Sr5Ga2Sn (I4/mcm) by r²SCAN → Ga magnetic moment 0.04 Bohr magnetons
manganese aluminum silicide Mn6AlSi (P4/mmm) by r²SCAN → Al magnetic moment -0.08 Bohr magnetons, Si magnetic moment -0.09 Bohr magnetons
cerium beryllium plutonium nitride CeBePuN3 (P2_1/m) by r²SCAN → Ce magnetic moment 0.64 Bohr magnetons, Pu magnetic moment 3.81 Bohr magnetons
C22H20CoN6O10 (P-1) by r2SCAN+rVV10 → Co magnetic moment 2.59 Bohr magnetons
intermetallic YFe5Al (Pnma) by r²SCAN → Y magnetic moment -0.28 Bohr magnetons, Al magnetic moment -0.15 Bohr magnetons
MoNi12Sn3 (P4/mmm) by r²SCAN → Mo magnetic moment 0.26 Bohr magnetons
Sc2ZnIn (Fm-3m) by r²SCAN → Sc magnetic moment 0.05 Bohr magnetons
potassium titanium fluoride K3TiF6 (P-1) by r2SCAN+U → Ti magnetic moment 0.71 Bohr magnetons
titanium iron germanide TiFe14Ge (Cmmm) by r²SCAN → Ti magnetic moment -1.01 Bohr magnetons, Ge magnetic moment -0.08 Bohr magnetons
cesium barium plutonium chloride CsBaPuCl6 (P-31c) by r2SCAN+rVV10 → Pu magnetic moment 4.71 Bohr magnetons
intermetallic FePd3 (P6_3/mmc) by r²SCAN → Fe magnetic moment 3.55 Bohr magnetons, Pd magnetic moment 0.30 Bohr magnetons [lab value: FePd3 (Cu3Au type, Pm-3m): ordered moment 2.7 μB (for Fe), ordered moment 0.34 μB (for Pd)]
potassium cerium protactinium nitride K4CePa3N8 (R-3m) by r²SCAN → Ce magnetic moment 0.06 Bohr magnetons
intermetallic La2ScPt2 (P4/mbm) by r²SCAN → Sc magnetic moment 0.10 Bohr magnetons
Y3ScMg4 (P4/mmm) by r²SCAN → Sc magnetic moment -0.22 Bohr magnetons
intermetallic Ti4MnCo5 (P4/mmm) by r²SCAN → Mn magnetic moment 3.55 Bohr magnetons
UCuAsN (P4/nmm) by r²SCAN → U magnetic moment 1.12 Bohr magnetons, Cu magnetic moment -0.07 Bohr magnetons, As magnetic moment -0.09 Bohr magnetons, N magnetic moment -0.13 Bohr magnetons